First-principles data

r²SCAN + spin-orbit coupling predicts that InRhO3 [Pnma] has a valence spin splitting of 0.00 meV, a valence spin splitting coefficient α of 0.00 eV Å, a conduction spin splitting of 0.00 meV and a conduction spin splitting coefficient α of 0.00 eV Å.